r2SCAN meta-GGA gives a (20-21)-oriented Lu2Al3C3N surface (P6_3/mmc, #194) (remark: perhaps lowered by a distortion) a surface formation energy of 2.06 J m⁻².

r2SCAN+rVV10 gives a (2 1 1)-oriented Ag3GeS4 surface (I-42m, #121) a surface formation energy of 0.52 J m⁻².